Calculated properties

hexagonal Ti₃Co₂Ir₃ in P6̄2m, #189, under uniaxial strain of -3.6% in the [0001] direction, other dimensions fixed; DFT-r2SCAN; min. optical phonon freq. at Γ (imag. as negative): 88.82 1/cm